- GaSiTi (#63), under an applied pressure of 3 GPa: DFT (PBEsol) mean atomic volume 14 Å³ per atom
- rammelsbergite (As2Ni): SCAN (remark: doubtful: it includes the strain energy of another functional's geometry) ΔHf -0.3 eV per atom
- MgPbSSe (#160): DFT (PBEsol) (remark: without LO-TO splitting) highest Γ-point phonon frequency 231 cm^-1
- PdCuZn2 (Fm-3m), on the lattice of PdCuAl2: r2SCAN meta-GGA mean nearest-neighbor separation 2.604 Å, mean bond length between the Zn site and its 8 nearest neighbours 2.604 Å
- Cd2CsP2Rb (#99), +0.8% biaxial strain parallel to (001): HSE06 hybrid DFT a-axis length 4.577 Å, c 8.443 Å, volumetric mass density 4.742 g/cm3, mean nearest-neighbor separation 3.004 Å, shortest center-to-vertex distance in the P coordination polyhedron 2.735 Å, longest P–neighbour distance in the first coordination sphere 2.749 Å
- Cl4GaHg (#2): rVV10 ΔHf -1.1 eV per atom
- AlIrMnTa (#216), +1.5% strain applied along the [111] axis: r2SCAN meta-GGA (remark: without LO-TO splitting) highest Γ-point phonon frequency 321 cm^-1
- ZrNb5 (C2/m): DFT (PBEsol) (remark: without LO-TO splitting) highest Γ-point phonon frequency 207 cm^-1
- SrClBr (R-3m), +1% biaxial strain in the (11-20) plane, other dimensions held: DFT (PBEsol) lowest zone-center optical phonon frequency (negative if imaginary) 57.93 cm^-1, average high-frequency dielectric constant 3.187, polarization-averaged long-wavelength refractive index 1.785
- MnGa2Al6 (P-62m): r2SCAN meta-GGA a-axis length 7.114 Å, c 3.159 Å, volumetric mass density 4.272 g/cm3, mean nearest-neighbor separation 2.529 Å
- Br3ClPdTl2 (#38): r2SCAN+SOC mean atomic volume 34 Å³ per atom
- LaCuAuGe2 (F222): r2SCAN meta-GGA calculated band gap Eg 0.0 eV
- Hf2MoS4Se4Ta (#12): r2SCAN+D3(BJ) (remark: not the ground state) calculated band gap Eg 0.0 eV
- MgCd5Se4Te2 (P31m): optB88-vdW orientationally averaged effective hole mass (harmonic average) 0.235 mₑ
- Cl2CoF4Sn (#2): DFT (PBEsol) Hill shear modulus 18.00 GPa, Young's modulus (Voigt–Reuss–Hill average) 43.76 GPa, highest phonon frequency at q = 0 for the cell used in the calculation 464.0 cm^-1, maximum site-projected spin moment 2.552 μ_B, ΔH_mix relative to CoSnF6 (R-3) and CoSnCl6 (R-3) 46.00 meV/atom, νH 0.216
- Ag2HfZn3 (#123), lattice fixed to that of Mg2HfZn3: optB86b-vdW calculated band gap Eg 0.0 eV